Calculated properties

Task: estimate the r2SCAN on r2SCAN+rVV10 geometries result for a surface Ir atom (bonded to 9 Ir, and to Hf of the adsorbate; level with the adsorbate-free surface's top heavy atom) beside intact adsorbed HfI4 on bare Ir(111) slab (adsorbed at a surface density of 0.98 × 10¹⁴ per cm²) (remark: partly dissociated, with a bond stretched by over 18%; at best metastable, as a reacted form is lower).
Answer: initial-state Bader charge of Ir (no core hole) -0.35 e and Bader charge of Ir with the core hole (hole charge included) -0.47 e

Task: estimate the r²SCAN result for an Ir atom inserted into amorphous Ta₂N (seeded in the largest open-volume sites and relaxed, site-averaged) (remark: a learned potential made the glass).
Answer: net atomic charge of Ir at its resting site from Bader analysis -1.78 e, Bader volume of Ir at its equilibrium site 22.3 Å³, Ir magnetic moment at the energy minimum 0.0 Bohr magnetons and distance from Ir to its nearest neighbor at rest 2.36 Å

Task: estimate the r2SCAN+rVV10 result for one Ir atom on free-standing pristine monolayer GaSe (where it lands).
Answer: atoms-in-molecules (AIM) charge on Ir -0.03 e, Hirshfeld magnetic moment of Ir 2.02 Bohr magnetons, net spin moment 3 Bohr magnetons and shortest Ir-Se distance 2.58 Å

Q: What does r²SCAN give for Ir substituted at the W position in non-crystalline W₂C (mean across local environments, one per site) (remark: a learned potential made the glass)?
A: The atoms-in-molecules (AIM) charge on Ir is -0.54 e, the atoms-in-molecules (AIM) volume of Ir is 16.9 Å³, the on-site magnetic moment of Ir is 0.0 Bohr magnetons and the nearest-neighbour distance from Ir is 2.16 Å.

Task: estimate the r2SCAN+rVV10 result for single Ir atom on free-standing ML 1H-MoS₂ with an in-plane S divacancy, both vacancies in the top face at adjacent sites (adsorption site on approach from below).
Answer: atoms-in-molecules (AIM) charge on Ir 0.21 e, Hirshfeld magnetic moment of Ir 0.56 Bohr magnetons, net spin moment 1 Bohr magnetons, shortest Ir-S distance 2.21 Å and shortest Ir-Mo distance 2.66 Å